First-principles data

Formula	Case	Functional	Result
pre-reactive complex in the gas-phase reaction of ZrCl<sub>4</sub> with CH<sub>3</sub>CH(CH<sub>3</sub>)OH forming Zr(CH<sub>3</sub>CH(CH<sub>3</sub>)O)Cl<sub>3</sub> and HCl	total electron spin 0	ωB97X-D3(BJ)	Zr-Cl distance (bond that the reaction breaks) 2.37 Å; Zr-Cl Mayer bond order (bond that the reaction breaks) 0.97; H-O distance (bond that the reaction breaks) 0.97 Å; H-O Mayer bond order (bond that the reaction breaks) 0.94; Zr-O distance (bond that the reaction forms) 2.28 Å; Zr-O Mayer bond order (bond that the reaction forms) 0.29
pre-reaction complex of the gas-phase protolysis Zr(NH<sub>2</sub>)<sub>2</sub>Cl<sub>2</sub> + NH<sub>3</sub> → Zr(NH<sub>2</sub>)<sub>3</sub>Cl + HCl	total electron spin 0	ωB97X-D3(BJ)	Zr-Cl distance (bond that the reaction breaks) 2.40 Å; Zr-Cl Mayer bond order (bond that the reaction breaks) 0.94; H-N distance (bond that the reaction breaks) 1.02 Å; H-N Mayer bond order (bond that the reaction breaks) 0.97; Zr-N distance (bond that the reaction forms) 2.47 Å; Zr-N Mayer bond order (bond that the reaction forms) 0.29
gas-phase proton-transfer reaction ZrH<sub>2</sub>Cl<sub>2</sub> + H<sub>2</sub> → ZrH<sub>3</sub>Cl + HCl	-	ωB97X-D3(BJ)	Zr-Cl distance (reacting bond in the first reactant) 2.32 Å; Zr-Cl Mayer bond order (reacting bond in the first reactant) 1.11; Hirshfeld charge on the Zr in the first reactant 0.67 e; H-H distance (reacting bond in the second reactant) 0.76 Å; H-H Mayer bond order (reacting bond in the second reactant) 1.00